Calculated properties

Formula; Space group; Case; lab value; Method; Remark; Result
phenacite-type germanium(IV) nitride; -; N_i^{0} defect, in the germanium-rich limit, using a cell of 28 atoms; -; SevenNet-0 (machine-learned potential); -; E_f 3.9 eV
HfNbS4; #164; vanadium substituting for Nb, 1-in-4 replacement; -; optB86b-vdW; doubtful: it includes the strain energy of another functional's geometry; substitutional energy 0.7 eV
HfZrSe3Te; #6; two-dimensional crystal, thickness of 2 layers; -; PBE+D3(BJ); -; cleavage energy Ecl 0.5 J/m2
diamond-cubic germanium(001) slab; #227; hydrogen-terminated film, 4.3 Å thick; -; HSEsol; -; E_vac − E_CBM 3.0 eV
platinum dibismuthide(100) slab; #139; thickness t = 6.8 Å; -; GGA-PBEsol; -; near-Fermi-level density of states (DOS, window half-width ≈ 0.2 eV) 0.580 states/eV per atom
sodium yttrium fluoride(11-20) slab; #166; thickness t = 5.7 Å; -; DFT-LDA; -; "average nearest-neighbor distance ⟨dNN⟩ 2.160 Å; minimum nearest-neighbour distance 2.065 Å"
SnSi2O6; #15; V_Si^{0} defect, relative to the pure elements, supercell of 36 atoms; -; SevenNet-l3i5+D3(BJ) (machine-learned potential); -; E_f 15.0 eV
MgZnCd6S3Se5; #8; -; -; GGA-PBE; -; cell volume per atom 27 Å³ per atom
ordered InP0.5As0.5(11-20) slab; #160; thickness t = 8.6 Å; -; PET-OMat-S+D3(BJ) (machine-learned potential); -; γ_surf 0.7 J/m2
Ge2BiSbTe5; Cm; -; -; PET-MAD-S 1.6 (machine-learned potential); -; cell volume per atom 33 Å³ per atom
B1 titanium monocarbide(001) slab; -; thickness t = 17.2 Å; TiC (Fm-3m): mean surface energy = 1.19 J/m² (polycrystal); BLYP; -; γ_surf 1.2 J/m2
ordered AlAs0.75P0.25; #215; As_i^{0} defect, 64-atom supercell; -; GGA-PBE; -; "total spin moment ms of the cell 1 μ_B; max. atomic spin moment ms 0.227 μ_B"